Simulation summary

Calculations on SrTiGeO5 (C2/c) with DFT-r2SCAN yield a crystallographic density D_x of 4.69 g cm⁻³, an energy above the convex hull of competing phases of -19 meV/atom and an energy of cohesion of 5.93 eV/atom.

With r²SCAN+rVV10, we obtain for KCd2Zn2Sb3 (P63/mmc) an E_form of -0.2 eV/atom.

Calculations on Ta4TiO5 (C2/m) with DFT-PBE yield an average volume per atom of 12 A^3/atom.

With DFT-r2SCAN, we obtain for PtNa2Br6 (P-31m) a net magnetic moment μ of 0.0 Bohr magnetons per atom.

Calculations on Ag3PO4 (R3m) with DFT-r2SCAN yield a net magnetic moment μ of 0.0 Bohr magnetons per atom.

With DFT-PBE, we obtain for Cr3Si (Pm-3n) a shear elastic modulus of 155 GPa and a Young's modulus of 384 GPa. As measured, Cr3Si (Pm-3n) has a shear modulus of 137 GPa and a Young's modulus of 351 GPa.

Calculations on MgRuIrSb (P4/nmm) with DFT-r2SCAN yield an average volume per atom of 16 A^3/atom.

Calculations on Mo2Ta2Ca3O12 (Pm) with r²SCAN+U yield an E_form of -3.0 eV/atom.